Within GGA-PBEsol, the (11-20) surface plane of trigonal Al3Cu3Ir2 (P3m1, No. 156) (8.3 Å film) is found to have a surface energy of 1.75 J/m².
Within SOGGA, the (010) surface plane of monoclinic Ag2Ba2CaS4 (C2/m, No. 12) (8.1 Å film) (remark: doubtful: it includes the strain energy of another functional's geometry) is found to have a surface energy of 0.88 J/m².